Calculated properties

[r²SCAN] dimerized Si(100) (2×1) precovered with one H per dimer atom and loaded with an additional 0.8 HCl per nm², recoil ejection of Cl from the surface, outermost Cl atom with 1 Cl-Si bond to the surface, recoil along the outward surface normal, 1.18 nm² cell, 0 K: length of its Cl-Si bond to the surface (before the kick) = 2.08 Å, Bader charge of the kicked Cl (before the kick) = -0.76 e